Simulation summary

r²SCAN+rVV10 predicts that an inhibitor layer of (tert-butyl)(dimethylamino)dimethylsilane (bound by SiMe2(tBu)(NMe2) → SiC8H20N* + ½ H2) on W(110) (clean surface) (A = 1.48 nm², θ = 0.7 molecules nm⁻²) (remark: its electronic state is in doubt) has a fraction of the surface covered by the molecules' van der Waals spheres of 0.33, a diameter of the widest opening of 7.2 Å and a mean height of the molecules' top atoms above the surface of 6.8 Å. HSE06-D3(BJ)//r²SCAN+rVV10 predicts that the reaction N-H* + HfCp(NMe2)3 → N-Hf(C5H5)(NMe2)2* + HNMe2 (HfCp(NMe2)3 = (cyclopentadienyl)tris(dimethylamido)hafnium) on β-Si₃N₄(0001) (surface groups per nm²: 6.0 Si-H, 6.0 NH) (A = 1.50 nm² per cell) (remark: r2SCAN+rVV10 missed its lab check on barriers) has an activation barrier (from the adsorbed state) of 1.46 eV and a transition-state energy (relative to the separated reactants) of 0.55 eV. transition-state theory on optB88-vdW//r²SCAN+rVV10 predicts that the reaction SiMe2(nOct)(NMe2) → SiMe2(nOct)* + NMe2* (SiMe2(nOct)(NMe2) = (dimethylamino)dimethyl(octyl)silane) on bare TiN(100) (1.78 nm² cell, gas at 10 Pa) (remark: r2SCAN+rVV10 missed its lab check on sticking probabilities; crowded by its periodic images; the product can fall back, so it assumes a further step that takes 1 s; with estimated vibrations) has a log10 of the net rate per site in s⁻¹, ignoring competing reactions (150 °C) of -7.5, a log10 of the net rate per site in s⁻¹, ignoring competing reactions (250 °C) of -6.0, a log10 of the net rate per site in s⁻¹, ignoring competing reactions (350 °C) of -7.1 and a log10 of the net rate per site in s⁻¹, ignoring competing reactions (450 °C) of -8.3. transition-state theory on HSE06-D3(BJ)//r²SCAN+rVV10 gives bis(ethylbenzene)molybdenum adsorbed on amorphous HfO₂ surface bearing 6.7 OH groups per nm² (A = 1.19 nm² per cell) (remark: not checked against measurements; crowded by its periodic images; one patch of a glass that a learned potential made) a Arrhenius activation energy of molecular desorption (250 °C) of 1.53 eV, a log10 of the rate constant of molecular desorption in s⁻¹ (150 °C) of -0.5, a log10 of the rate constant of molecular desorption in s⁻¹ (250 °C) of 3.1, a log10 of the rate constant of molecular desorption in s⁻¹ (350 °C) of 5.4 and a log10 of the rate constant of molecular desorption in s⁻¹ (450 °C) of 7.1. transition-state theory on ωB97M-V//r²SCAN+rVV10 gives the reaction O-H* + Mo(PhEt)2 → O-Mo(PhEt)(PhEt·H)* (Mo(PhEt)2 = bis(ethylbenzene)molybdenum) on (101)-oriented α-cristobalite SiO₂ with single ≡Si–OH groups at a surface concentration of 4.9 nm⁻² (1.63 nm² periodic slab, gas held at 10 Pa) (remark: r2SCAN+rVV10 missed its lab check on sticking probabilities; a lower path may exist; the product can fall back, so it assumes a further step that takes 1 s) a log10 of the net rate per site in s⁻¹, ignoring competing reactions (150 °C) of -10.3, a log10 of the net rate per site in s⁻¹, ignoring competing reactions (250 °C) of -10.7, a log10 of the net rate per site in s⁻¹, ignoring competing reactions (350 °C) of -11.5 and a log10 of the net rate per site in s⁻¹, ignoring competing reactions (450 °C) of -12.1. transition-state theory on r²SCAN+rVV10 gives bis(cyclopentadienyl)dimethylhafnium adsorbed on a full inhibitor layer of 3-hexyne (bound by hexyne → C6H9* + ½ H2; 2.7 per nm²), less one molecule per cell, on bare Cu(111) (1.48 nm² cell) (remark: not checked against measurements; with estimated vibrations) a Arrhenius activation energy of molecular desorption (250 °C) of 0.88 eV, a log10 of the prefactor of molecular desorption in s⁻¹ (250 °C) of 17.8, a log10 of the rate constant of molecular desorption in s⁻¹ (150 °C) of 7.3, a log10 of the rate constant of molecular desorption in s⁻¹ (250 °C) of 9.3 and a log10 of the rate constant of molecular desorption in s⁻¹ (350 °C) of 10.7. transition-state theory on r²SCAN+rVV10 gives the reaction Ru(EtCp)2 → C14H17Ru* + H* (by C-H scission, on the surface's metal atoms; Ru(EtCp)2 = bis(ethylcyclopentadienyl)ruthenium) at a full inhibitor layer of (dimethylamino)trimethylsilane (bound by SiMe3(NMe2) → SiC3H9* + C2H6N*; 1.1 per nm²) on Mo(110) + (2×1)-O(3-fold hollow) at θ = 1/2 (1.82 nm² periodic slab, gas held at 10 Pa) (remark: not checked against measurements; an unconfirmed saddle; assumes that the H is carried off; the inhibitors move aside, over an unknown barrier; with estimated vibrations) a log10 of the net rate per site in s⁻¹, ignoring competing reactions (150 °C) of -4.4, a log10 of the net rate per site in s⁻¹, ignoring competing reactions (250 °C) of -3.7 and a log10 of the net rate per site in s⁻¹, ignoring competing reactions (350 °C) of -3.3. transition-state theory on r²SCAN+rVV10 gives the reaction O-H* + MoO2Cl2 → O-MoO2Cl* + HCl at a full inhibitor layer of butanethiol (bound by BuSH + OH* → C4H9S* + H2O; 3.0 per nm²) on hydroxylated monoclinic ZrO2(-111), with 4.5 bridging OH per nm² (1.33 nm² cell, gas at 10 Pa) (remark: not checked against measurements; from a constrained structure, not a true saddle; the products lie above the transition state; with estimated vibrations) a Arrhenius activation energy of the reaction from the adsorbed state (400 °C) of 1.21 eV, a log10 of the rate constant of the reaction from the adsorbed state in s⁻¹ (400 °C) of 4.1 and a log10 of the reaction probability per collision (400 °C) of -0.1.